Simulation summary

At the LDA level, SbPO5 (space group C2/c) (+3.6% shear strain between [010] and [100]) shows a CBM effective mass of 0.67 m0.
At the PBE+D3(BJ) level, W4Se7Te (space group P3m1, no. 156) ((0001) biaxial strain, ε = -3%) shows a CBM effective mass of 0.39 m0.
According to r2SCAN, BiIn2GaO6 (space group R3, no. 146) has a CBM effective mass of 0.51 m0.
Experiment gives GaP (zincblende, F-43m) an electron mass of 0.35 m_e (X minimum). At the r2SCAN+D3(BJ) level, 2H-GaP shows a CBM effective mass of 0.19 m0.
When unstrained TiO2 (anatase, I41/amd) is measured, the electron mass is 1 m_e (smallest effective mass, slightly oxygen-deficient). According to GFN1-xTB (tight binding), brookite TiO2 (uniaxially strained by +3% along [010], zero transverse strain) (remark: doubtful) has a CBM effective mass of 2.95 m0.
At the PBEsol level, SiGe (space group C2/m, no. 12) ((100) biaxial strain, ε = +0.75%) (remark: doubtful) shows a CBM effective mass of 0.28 m0.
At the PBEsol level, PbH2GeO4 (space group I-42d, no. 122) shows a CBM effective mass of 2.07 m0.
According to PBE, Li4Cl3Br (space group C2/m, no. 12) ((010) biaxial strain, ε = -2.4%) has a CBM effective mass of 0.40 m0.
According to PBEsol, HfNiGe (space group F-43m, no. 216) has a CBM effective mass of 0.62 m0.
At the WC level, cubic ZrO2 (space group Fm-3m, no. 225) (at 7.5 GPa) shows a CBM effective mass of 0.73 m0.
As measured, SiO2 (amorphous) has an electron mass of 0.5 m_e (film, tunnelling effective mass, thermally grown thin oxide, Fowler-Nordheim tunnelling). At the r2SCAN+rVV10 level, α-cristobalite SiO2 (space group P41212) shows a CBM effective mass of 0.51 m0.
At the mBJ level, NaY2FeO6 (space group R-3, no. 148) (+3% uniaxial deformation along [0001]) shows a CBM effective mass of 2.85 m0.
At the PBE level, Mg2TiGeO6 (space group R3, no. 146) shows a CBM effective mass of 1.36 m0.
At the r2SCAN level, GaB2P3 (space group P3m1, no. 156) (remark: doubtful: the gap is so narrow that the bands may be inverted) shows a CBM effective mass of 0.34 m0.
At the PBE level, CaAl2ZrO6 (space group I-42m, no. 121) shows a CBM effective mass of 1.19 m0.
According to PBE, Ba2MgB6O12 (space group R-3, no. 148) (at 4.5 GPa) has a CBM effective mass of 0.53 m0.
At the PBEsol level, ScLaBiFeO6 (space group R3, no. 146) ((0001) biaxial strain, ε = +0.8%) (remark: doubtful) shows a CBM effective mass of 3.02 m0.
At the PBE level, Ba2BiTaO6 (space group Pmm2) shows a CBM effective mass of 1.04 m0.
At the GFN1-xTB (tight binding) level, SnGeSi4N8 (space group Pm) (-1% biaxial strain in the (001) plane) shows a CBM effective mass of 1.57 m0.
According to r2SCAN, Y2Sc5InN8 (space group C222, no. 21) has a CBM effective mass of 0.30 m0.
At the PBEsol level, Ba2SrTi3O9 (space group Cmmm, no. 65) ((001) biaxial strain, ε = -1.5%) shows a CBM effective mass of 0.55 m0.
At the GLLB-SC level, Cs2O (space group R-3m, no. 166) (under +4.5% shear between [0001] and [1-100]) shows a CBM effective mass of 0.52 m0.
In the lab, SiC (F-43m) shows an electron mass of 0.345 m_e (cubic, average mass at X valley). According to r2SCAN, 3C-SiC has a CBM effective mass of 0.29 m0.
According to PBE, B4PN3 (space group P-43m, no. 215) has a CBM effective mass of 0.35 m0.
According to LDA, KSb2NbO6 (space group P4mm, no. 99) has a CBM effective mass of 0.54 m0.
According to LDA, PbO (space group Pmn21, no. 31) has a CBM effective mass of 0.26 m0.
At the PBE level, Ca2ZrHfO6 (space group P4/mmm, no. 123) shows a CBM effective mass of 0.53 m0.
According to PBE, HgMnS2 (space group Cm, no. 8) has a CBM effective mass of 0.15 m0.
At the PBE+D3 level, La2S2Te (space group I4/mmm) (at 6 GPa) (remark: doubtful) shows a CBM effective mass of 0.45 m0.
In experiments on CuI (F-43m), the electron mass is 0.33 m_e (weighted average over directions). At the RPBE+U level, zinc-blende CuI shows a CBM effective mass of 0.20 m0.
At the revPBE level, K2AgSbS4 (space group Fddd, no. 70) shows a CBM effective mass of 0.49 m0.
According to PBEsol, Cs2CuInCl6 (space group P-3m1, no. 164) has a CBM effective mass of 0.65 m0.